{"formula": "In5YO9", "sg": "Cm, no. 8", "xc": "r2SCAN+rVV10", "remark": "doubtful: it includes the strain energy of another functional's geometry", "energy relative to the composition-weighted average of Y2O3 and In2O3 in their C2/m forms [meV/atom]": 0.816}